First-principles data

[DFT-HSE06] Hf-site Ga near the a-HfO2/a-InGaZn4O7 interface, 6.0 Å into the amorphous HfO2 from interface 2, at a site bonded to 6 O (remark: one site in one model; a metastable level; involves a charge at which the stack's own anions bond to each other; a charge may be bound only by the small cell; this method missed its lab check): (+1/0) charge transition level above the a-InGaZn4O7 VBM = 2.21 eV, trap level (+1/0) below EC of a-InGaZn4O7 = 0.26 eV, (+1/0) charge transition level above the a-HfO2 VBM = 2.06 eV, trap level (+1/0) below EC of a-HfO2 = 3.50 eV
[TASK] O-site N near the a-Al2O3/a-InGaZn4O7 interface, 2.2 Å into the amorphous InGaZn4O7 from interface 1, at a site bonded to 4 Zn (remark: one site in one model; the same calculation in HSE06 missed its lab check): (0/-1) charge transition level above the a-InGaZn4O7 VBM = 1.10 eV